{"compound": "YAu8Al2", "space_group": "C2/m", "system": "(110) surface, 8.1 Å film", "method": "r2SCAN", "mean distance to the nearest neighbour [Å]": 2.664, "distance between the film's outermost nuclei [Å]": 6.954, "shortest distance between two atoms [Å]": 2.575}
{"compound": "cesium tetrafluoroantimonate(III)", "space_group": "No. 5", "system": "substitutional O on the F site (1-fold site), 1 in 16", "method": "DD-PBE0", "computed gap between filled and empty levels [eV]": 4.680, "net spin moment of the cell [μB]": 1, "largest spin moment on one atom [μB]": 0.193}
{"compound": "CoCrP", "space_group": "No. 62", "method": "r2SCAN", "remark": "doubtful", "volume [Å³/atom]": 11.5}
{"compound": "BeCdSnPbAs4", "space_group": "C2", "method": "r2SCAN", "computed band gap [eV]": 0.00}